First-principles data

monoclinic HfO2(-111) fluorinated to 18.3 F atoms/nm², O atom (bonded to C, and to Hf of the surface) of intact adsorbed CoCp(CO)2, 0.76 nm⁻² coverage
functional: r2SCAN ΔSCF on r2SCAN+rVV10 geometries
remark: its lab check passed, but had no case like this; the surface is metastable, as it has a lower form; a bond of the surface opens
O 1s core ionization energy (relative to the vacuum level of the surface with no adsorbate, calibrated using one experimental peak): 539.61 eV
ΔBE(O 1s) vs. the substrate peak: 1.78 eV
ΔBE_initial(O 1s) vs. substrate peak: 1.20 eV
O 1s final-state shift vs. the substrate line: 0.58 eV

monoclinic ZrO2 (space group P21/c), F on O's site next to Nb on Zr's site, charge 0, spin 1, on the O site with 3 Zr at a mean 2.09 Å, about C1 symmetry, nucleus: O with 3 Zr at 2.13 to 2.23 Å and 1 Nb at 2.20 Å, 2.2 Å from the atom with the most spin
functional: r2SCAN on HSE06 geometries
nuclear quadrupole coupling constant of ¹⁷O: -0.66 MHz
Voronoi spin population of the atom: 0.065 electrons

cubic Y2O3 (space group Ia-3, No. 206), oxygen-site vacancy adjacent to zirconium substituting for yttrium, charge 0, spin 1/2, on the Y site with 6 O at a mean 2.28 Å, about C1 symmetry, nucleus: Y with 5 O at 2.22 to 2.35 Å, 3.76 Å from the atom with the most spin
functional: DD-PBE0 on HSE06 geometries
Voronoi spin population of the atom: 0.037 electrons

Ba-doped polar orthorhombic Hf0.5Zr0.5O2 (Pca2₁) with Ba on 3.12% of cation sites and charge-compensating vacancies on 1.56% of O sites, ε_xx = ε_yy = +3% referred to the polar phase's (111) plane, this phase's own lowest-energy orientation, one SQS realization, Zr16Hf15BaO63
functional: HSE06 on r2SCAN+rVV10 geometries
remark: not checked against measurements
calculated band gap (counting any defect levels): 5.3 eV

bare amorphous Al2O3, P atom (bonded to 3 H, and to Al of the surface) of intact adsorbed PH3, coverage 0.90 per nm²
functional: r2SCAN ΔSCF on r2SCAN+rVV10 geometries
remark: not checked against measurements; one small patch, and a learned potential made the glass
XPS chemical shift of P 2p3/2 vs. P bonded to 3 H in PH3(g): 0.93 eV
initial-state P 2p3/2 chemical shift referenced to P bonded to 3 H atoms in the free PH3 molecule: 2.27 eV
final-state contribution to the P 2p3/2 core-level shift relative to P bonded to 3 H in gas-phase PH3: -1.34 eV

gas-phase dissociative ionization e⁻ + Ni(OH)(dmamp) → Ni(dmamp)⁺ + OH + 2 e⁻, dmamp: 1-dimethylamino-2-methyl-2-propoxo
functional: PBE0-D3(BJ)//ωB97X-D3(BJ)
remark: not checked against measurements
thermodynamic threshold (T = 0 K): 10.34 eV

4H-SiC, nitrogen at an interstitial site adjacent to chlorine substituting for carbon, 4H polytype, charge -1, spin 1/2, on the hexagonal site of C, about Cs symmetry, nucleus: Cl with 3 Si at 1.94 to 2.41 Å and 1 N at 2.16 Å, part of the defect, 1.94 Å from the atom with the most spin
functional: r2SCAN on HSE06 geometries
remark: the isotropic part lacks core polarization; in a test radical the isotropic part was over 25% off the all-electron value
³⁵Cl isotropic HFCC: 22.1 MHz
anisotropic ³⁵Cl hyperfine parameter b (A∥ = a + 2b): 2.83 MHz

Si, substitutional tellurium impurity adjacent to a substitutional platinum impurity, ground-state structure at each charge state q
functional: HSE06
V_rel (q = +2, E_F = VBM): 11.1 Å^3
relaxation volume of the defect with charge +2, electron chemical potential at the CBM: 5.5 Å^3
slope of defect formation energy vs. (001) biaxial tensile strain, charge state +2, Fermi level at VBM: -86 meV/%
strain derivative of the defect formation energy for uniaxial stress along [110] (tensile strain positive), charge state +2, E_F at the VBM, minimum over defect orientations: -99 meV/%
maximum strain derivative of the defect formation energy over orientations, uniaxial tension along [110], charge state +2, Fermi level at the VBM: 19 meV/%

rhombohedral YOF (space group R-3m), Cd on Y's site, in the growth that favours it most, with chemical potentials relative to the elements of -1.42 eV for Cd and -8.27 eV for Y
functional: r2SCAN with HSE06 band edges
remark: an unsure finite-size correction; not checked against measurements
E_form at the VBM (q = -4): 22.25 eV

aqueous [AsO3(C2H3O2)]²⁻, tetrahedral, singlet, ligand bound by 1 carboxyl O; ligand, in any protonation state: acetate
functional: B3LYP-D4/C-PCM with no outer waters
highest harmonic frequency: 3173 cm⁻¹

HfSiO4 (space group I41/amd), Si on Hf's site next to a vacancy of O, charge +1, spin 1/2, about Cs symmetry, nucleus: Si with 5 O at 1.69 to 1.98 Å and 1 Si at 2.54 Å, part of the defect, 4.28 Å from the atom with the most spin
functional: r2SCAN on HSE06 geometries
remark: this charge is never the stable one; the isotropic part lacks core polarization
Si-29 contact hyperfine constant: -1.20 MHz
²⁹Si anisotropic HFCC A_aniso (A∥ = A_iso + 2A_aniso): -0.42 MHz

gaseous Sn(CH3O)2Cl2
functional: ωB97X-D3(BJ)
magnitude of the dipole moment: 0.39 D

a-In2O3, O atom (bonded to 4 In at 2.12 to 2.23 Å) (the higher in coupling of 2 such), quenched structure 7, no defects
functional: LAK on r2SCAN geometries
remark: such values missed their lab check; a learned potential made the glass
C_Q(¹⁷O): 2.17 MHz

amorphous In-Zn oxide (In:Zn = 1:1), O atom (bonded to 3 In; to 4 In without the defect; 2.03 Å from the defect) at an O vacancy holding two H (charge 0; as two H on metals; the missing O was bonded to 3 In; nearest metals In at 1.9 Å, In at 2.3 Å, In at 2.4 Å, Zn at 3.2 Å and Zn at 3.3 Å)
functional: r2SCAN
remark: such values missed their lab check; a learned potential made the glass; includes a lasting rearrangement of the glass
C_Q(¹⁷O): 6.07 MHz
quadrupolar asymmetry parameter η_Q: 0.59

Ag (space group Fm-3m, No. 225), pure shear stress on the (110) plane in the [001] direction
functional: RPBE
remark: not checked against measurements; in r2SCAN an instability sets in before the peak
critical engineering shear strain at the stress peak: 24.5 %

rutile SnO2 (space group P4_2/mnm, No. 136), nitrogen substituting for oxygen adjacent to indium substituting for tin, charge +3, spin 1/2, about C1 symmetry, nucleus: Sn with 6 O at 2.01 to 2.16 Å, 3.18 Å from the atom with the most spin
functional: HSE06
remark: the isotropic part lacks core polarization
smallest-magnitude ¹¹⁹Sn A-tensor principal component: 20.0 MHz
intermediate-magnitude principal value of the ¹¹⁹Sn hyperfine tensor: 22.7 MHz
largest-magnitude ¹¹⁹Sn A-tensor principal component: 25.2 MHz

InGaZnO4 (amorphous, quench rate = 270 K/ps), O atom (neighbours Zn at 2.03 Å (which has 5 O), In at 2.05 Å (6 O), In at 2.14 Å (4 O); 3.57 Å from the defect) at an O vacancy with one H 3.0 Å away (charge -1; as H on metal; the missing O was bonded to 1 In, 1 Ga and 1 Zn; the metals nearest to the vacant site are Zn at 1.6 Å, In at 2.0 Å, Ga at 2.5 Å, Zn at 3.1 Å and Zn at 3.5 Å)
functional: HSE06 ΔSCF on r2SCAN geometries
remark: not checked against measurements; a learned potential made the glass; it may ionize in a larger cell; metals trap two of the electrons, and in HSE06 such forms are almost never as stable as charge +1; includes a lasting rearrangement of the glass; without the cell's charged background, about 0.2 eV higher per unit of positive charge
E_B(O 1s) − ⟨E_B(O 1s, defect-free film)⟩: -1.59 eV

a-In–Ga–Zn–O with cation ratio In:Ga:Zn = 2:3:1, Ga atom (bonded to 4 O; 3.89 Å from the defect) at an O vacancy holding one H (charge +1; as H on metal; the missing O was bonded to 2 In, 1 Ga and 1 Zn; nearest metals Ga at 2.1 Å, In at 2.2 Å, Zn at 2.3 Å, In at 2.9 Å and Ga at 3.5 Å)
functional: r2SCAN
remark: not checked against measurements; a learned potential made the glass; without the cell's charged background, about 0.2 eV higher per unit of positive charge; with the core hole its sign may differ
ΔE_B(Ga 1s, initial state) with respect to the pristine-film Ga average: 0.11 eV
initial-state gallium 1s core-electron binding energy minus that of the same atom without the defect: 0.09 eV

(110)-oriented germanium with hydrogen surface termination outside the reaction site, those unreacted Ge-H bonds that were held in place (9 per cell) around the step GeH3* → GeH* + H2(g) (at two bonded surface atoms (Ge-GeH3 and Ge-H)), cell area 1.4 nm²
functional: finite-field PBEsol
remark: not checked against measurements; the product may have lower forms; each bond is taken as a local mode
total integrated IR intensity of their stretching bands after the step (out-of-plane polarization): 96 km/mol

gaseous Si2H5(NiPr2), name: (diisopropylamino)disilane
functional: binary-encounter-Bethe (BEB) theory on G0W0 levels//ωB97X-D3(BJ)
remark: this method missed its lab check
maximum total electron ionization cross section σ_max: 28.8 Å²

Mo_Ru in RuAl(110) (Al/Ru-terminated, site depth 2.1 Å)
functional: rev-vdW-DF2
remark: this method missed its lab check on pure metals
Mo-for-Ru substitution energy vs. solid molybdenum and ruthenium: 0.19 eV
segregation energy ΔE_seg referenced to a like site 4.2 Å beneath the surface (negative values favour this site): -0.91 eV

wurtzite GaN (space group P63mc), F on N's site next to Mn on Ga's site, charge +1, spin 5/2, about Cs symmetry, nucleus: F with 3 Ga at 2.14 to 2.22 Å and 1 Mn at 2.29 Å, part of the defect, 2.29 Å from the atom with the most spin
functional: HSE06
remark: in a test radical the isotropic part was over 25% off the all-electron value
¹⁹F principal hyperfine coupling constant (smallest in magnitude): 46.8 MHz
¹⁹F principal hyperfine coupling constant (intermediate in magnitude): 47.7 MHz
¹⁹F principal hyperfine coupling constant (largest in magnitude): 73.0 MHz
core contribution to the ¹⁹F Fermi-contact hyperfine coupling: -5.92 MHz

reaction Mo(cyclo[CCHCHCHCHCH])(C6H6)* → Mo(C6H6)* + cyclo[CCHCHCHCHCH]* on Mo/Si-terminated tetragonal MoSi2(110)
functional: optB88-vdW//rev-vdW-DF2
remark: the same calculation in rev-vdW-DF2 missed its lab check
barrier height from the adsorbed reactant to the transition state: 0.73 eV

the reaction SiIOCH(CH3)2* → CH3CH(CH3)O* + SiI* on Si/Ti-terminated C54-TiSi2(131) (axes a < b < c)
functional: harmonic transition-state theory on optB88-vdW//rev-vdW-DF2
remark: the same calculation in rev-vdW-DF2 missed its lab check on barriers
log10(k_1/s⁻¹), forward step, T = 200 °C: 8.9
log10(k_1/s⁻¹), forward step, T = 300 °C: 9.6
log10(k_1/s⁻¹), forward step, T = 400 °C: 10.1
log10 of the reverse rate coefficient in s⁻¹ per surface site at 300 °C, for unit coverages of the reacting species: 6.2

a-In–Ga–Zn–O with cation ratio In:Ga:Zn = 1:1:2, H atom (of a hydroxyl; nearest O at 1.006 and 1.57 Å; its O has Ga at 1.87 Å (which has 4 O), In at 2.16 Å (5 O)) at interstitial H (charge +1; as a hydroxyl; nearest metals Ga at 2.5 Å, Zn at 2.6 Å, Ga at 2.7 Å, In at 2.7 Å and In at 2.8 Å)
functional: HSE06 on r2SCAN geometries
remark: such values missed their lab check, which had only other elements; a learned potential made the glass; includes a lasting rearrangement of the glass
C_Q (e²qQ/h) of ²H: 0.172 MHz
quadrupolar asymmetry parameter η_Q: 0.09

hydroxylated hexagonal La2O3(0001), with 10.0 OH per nm², reaction OH* + aniline → NHPh* + H2O (surface group's replacement), 1.20 nm² cell
functional: RPBE//r2SCAN+rVV10
remark: not checked against measurements; a more strongly bound state lies off this path
reactant adsorption energy (negative if bound): 0.15 eV

short-circuited TiN(111)/Pca2_1-ZrO2(001)/TiN(111) heterostructure with each electrode terminated by its Ti plane, 8 cation planes thick, rock-salt TiN strained to fit the film, abrupt single-domain model, polarization counted from cubic fluorite, polarized from bottom to top, with one O moved from the film's outermost layer into the electrode at the bottom interface, one per 80 Å², neutral cell, planes counted from the interface that the polarization points away from
functional: r2SCAN+rVV10
remark: not checked against measurements; an electrode reconstructed; the defect may be spread over several sites
DOS(E_F) of cation plane 7: 0.091 per eV per cation
DOS(E_F) of cation plane 8: 0.34 per eV per cation

hexagonal BN, beryllium substituting for boron adjacent to beryllium substituting for boron, at the measured lattice, charge +1, spin 3/2, about C1 symmetry, nucleus: Be with 3 N at 1.54 to 1.58 Å, part of the defect, 1.58 Å from the atom with the most spin
functional: DD-PBE0 on HSE06 geometries
isotropic ⁹Be HFCC a_iso: 2.26 MHz
dipolar hyperfine coupling constant T of ⁹Be (A∥ = a_iso + 2T): -0.57 MHz
⁹Be quadrupole coupling constant: 2.41 MHz
Voronoi spin population of the atom: 0.011 electrons

reaction of H3PO4 with ZrF3–OZr(OH)3 (model compound for ZrO2) that cleaves the Zr–O linkage in aqueous solution, 3 addl. explicit H2O, 1 M etchant, alt. path (not lowest found), ligand association at the metal first
functional: ωB97M-V/SMD//B3LYP-D4
remark: this method missed its lab check; the metal has fewer neighbors than in many solids, so may react far more easily than its film; the metal may hold too few waters; ωB97M-V's barriers on metals are below measured ones; forms with a further bridge, which can be much lower, were left out
ΔG‡(25 °C, largest rise from reactants or any earlier minimum): 46.6 kJ/mol

a-In-Zn-O (cation ratio In:Zn = 2:1), O atom (bonded to 3 In and 1 Zn at 2.06 to 2.18 Å), quenched structure 5, no defects
functional: r2SCAN with semicore states
remark: such values missed their lab check; a learned potential made the glass
C_Q(¹⁷O): -2.81 MHz

C replacing O, plus added H, near the interface of an amorphous HfO2 layer on amorphous In2O3, a-In2O3 side of interface 1, d = 2.3 Å
functional: HISS
remark: one site in one model; one charge is only metastable; a nearby site is lower; a lower state of another sort isn't counted; includes a wider rearrangement of the stack; an unsure charge correction; the same calculation in HSE06 missed its lab check
E(+5/+4) − E_V, with E_V of amorphous In2O3: 4.79 eV

amorphous Ga2O3, O atom (of a hydroxyl; neighbours Ga at 1.88 Å (which has 4 O), Ga at 1.94 Å (5 O); H at 0.976 Å; 0.98 Å from the defect) at interstitial H (charge +1; as a hydroxyl; nearest metals Ga at 2.4 Å, Ga at 2.5 Å, Ga at 3.0 Å, Ga at 3.1 Å and Ga at 3.2 Å), 1 eV broadening, energy scale calibrated to ZnO's measured peak
functional: LAK with a full core hole on r2SCAN geometries
remark: such values missed their lab check; a learned potential made the glass
photon energy at which the O K-edge absorption cross section first reaches 0.25 Mb: 534.48 eV
O K-edge absorption centroid position in the 528–548 eV window: 539.52 eV
energy position of peak 1 of 2 in the O K-edge X-ray absorption near-edge structure: 537.3 eV
energy of the 2nd of 2 maxima in the oxygen K-edge X-ray absorption spectrum: 540.8 eV